Simulation summary

Formula	Case	Functional	Remark	Total electron-impact ionization cross section at 70 eV [Å²]	Total electron-impact ionization cross section at 100 eV [Å²]	Total electron-impact ionization cross section at 200 eV [Å²]	Total electron-impact ionization cross section at 500 eV [Å²]	Total electron-impact ionization cross section at 1000 eV [Å²]
gaseous VBr3	name: vanadium tribromide	binary-encounter-Bethe (BEB) theory on G0W0 levels//ωB97X-D3(BJ)	not checked against measurements	15.9	15.1	11.6	6.67	4.01
gaseous GaH3(NMe3)	name: trihydrido(trimethylamine)gallium	binary-encounter-Bethe (BEB) theory on G0W0 levels//ωB97X-D3(BJ)	not checked against measurements	15.4	15.0	12.1	7.36	4.57
gaseous GeHMeCl	name: chlorohydrido(methyl)germanium	binary-encounter-Bethe (BEB) theory on G0W0 levels//ωB97X-D3(BJ)	not checked against measurements	10.8	10.2	7.68	4.32	2.57
gaseous SiBr2I	name: dibromoiodosilyl radical	binary-encounter-Bethe (BEB) theory on G0W0 levels//ωB97X-D3(BJ)	not checked against measurements	17.0	15.6	11.4	6.26	3.69
gaseous Fe(CO)4(PF3)	name: tetracarbonyl(trifluorophosphine)iron	binary-encounter-Bethe (BEB) theory on G0W0 levels//ωB97X-D3(BJ)	not checked against measurements	20.1	21.1	18.9	12.3	7.79
gaseous HfCp2Cl2	name: dichlorobis(cyclopentadienyl)hafnium	binary-encounter-Bethe (BEB) theory on G0W0 levels//ωB97X-D3(BJ)	not checked against measurements	35.3	33.9	26.4	15.3	9.22
gaseous NbPhCl4	name: tetrachloro(phenyl)niobium	binary-encounter-Bethe (BEB) theory on G0W0 levels//ωB97X-D3(BJ)	not checked against measurements	32.2	31.0	24.1	13.9	8.37
gaseous RuI2(CO)	name: carbonyldiiodoruthenium	binary-encounter-Bethe (BEB) theory on G0W0 levels//ωB97X-D3(BJ)	not checked against measurements	19.4	18.3	14.1	8.10	4.88
gaseous Cu(OMe)2	name: dimethoxocopper	binary-encounter-Bethe (BEB) theory on G0W0 levels//ωB97X-D3(BJ)	not checked against measurements	12.8	13.1	11.5	7.45	4.75
gaseous Ga(NHMe)	name: (methylamido)gallium	binary-encounter-Bethe (BEB) theory on G0W0 levels//ωB97X-D3(BJ)	not checked against measurements	9.37	9.09	7.36	4.53	2.85
gaseous CuCl(PH3)	name: chloro(phosphine)copper	binary-encounter-Bethe (BEB) theory on G0W0 levels//ωB97X-D3(BJ)	not checked against measurements	11.2	11.3	9.71	6.27	3.98
gaseous La(OMe)3	name: trimethoxolanthanum	binary-encounter-Bethe (BEB) theory on G0W0 levels//ωB97X-D3(BJ)	not checked against measurements	21.4	21.1	17.0	10.1	6.18
gaseous AlI3	name: aluminium triiodide	binary-encounter-Bethe (BEB) theory on G0W0 levels//ωB97X-D3(BJ)	not checked against measurements	18.7	16.9	12.1	6.53	3.83
gaseous ZrCl3(NC4H8)	name: trichloro(pyrrolidino)zirconium	binary-encounter-Bethe (BEB) theory on G0W0 levels//ωB97X-D3(BJ)	not checked against measurements	27.4	26.5	20.7	12.0	7.24
gaseous SnCl(NH2)2	name: diamidochlorotin	binary-encounter-Bethe (BEB) theory on G0W0 levels//ωB97X-D3(BJ)	not checked against measurements	13.4	12.8	9.85	5.64	3.38
gaseous SnHBr	name: bromohydridotin	binary-encounter-Bethe (BEB) theory on G0W0 levels//ωB97X-D3(BJ)	not checked against measurements	9.48	8.58	6.14	3.33	1.95
gaseous RuCl(NH2)	name: amidochlororuthenium	binary-encounter-Bethe (BEB) theory on G0W0 levels//ωB97X-D3(BJ)	not checked against measurements	12.6	12.2	9.72	5.74	3.49
gaseous RuMe(CO)2	name: dicarbonyl(methyl)ruthenium	binary-encounter-Bethe (BEB) theory on G0W0 levels//ωB97X-D3(BJ)	not checked against measurements	15.9	15.7	12.9	7.83	4.80
gaseous IrS3	name: iridium trisulfide	binary-encounter-Bethe (BEB) theory on G0W0 levels//ωB97X-D3(BJ)	not checked against measurements; spin-contaminated	17.3	16.4	12.5	7.12	4.26
gaseous [LiH]2	name: lithium hydride dimer	binary-encounter-Bethe (BEB) theory on G0W0 levels//ωB97X-D3(BJ)	not checked against measurements	5.24	4.61	3.22	1.73	1.02
gaseous YH(OiPr)2	name: hydridodiisopropoxoyttrium	binary-encounter-Bethe (BEB) theory on G0W0 levels//ωB97X-D3(BJ)	not checked against measurements	26.5	25.9	20.6	12.2	7.38
gaseous TeH(OSiMe3)	name: hydrido(trimethylsiloxo)tellurium	binary-encounter-Bethe (BEB) theory on G0W0 levels//ωB97X-D3(BJ)	not checked against measurements	20.2	19.3	14.9	8.51	5.10
gaseous HfCl3(NHMe)	name: trichloro(methylamido)hafnium	binary-encounter-Bethe (BEB) theory on G0W0 levels//ωB97X-D3(BJ)	not checked against measurements	19.7	19.0	14.8	8.57	5.16
gaseous IrBr(CO)3	name: bromotricarbonyliridium	binary-encounter-Bethe (BEB) theory on G0W0 levels//ωB97X-D3(BJ)	not checked against measurements	19.3	19.1	15.5	9.34	5.72